Computed values

We ran PBEsol ΔSCF on r2SCAN+rVV10 geometries on a Cl atom (in BCl2; bonded to B; one of 2 alike) of reacted BCl3 (split into CH3BCl2 (with CH3 from the slab, with no bond to the surface) and Cl (on Si)) on α-cristobalite SiO<sub>2</sub>(101) surface with 2.4 OSi(CH3)3 and 2.4 OH groups per nm² (adsorbed at a surface density of 0.61 × 10¹⁴ per cm²) (remark: not checked against measurements; one of several forms of this termination; other products may be lower) and found that its Cl 2p3/2 binding energy shift relative to Cl bonded to B in gas-phase BCl<sub>3</sub> is -1.82 eV.